Calculated properties

Compound, Symmetry, System, Theory, Density of states within about 0.2 eV of the Fermi level [states/eV per atom]
Zn3CoTi4, "P4/mmm, no. 123", -, LDA, 0.768
AgInTe2, P3m1, "+1.6% biaxial strain in the (0001) plane, other dimensions held", r²SCAN, 0.134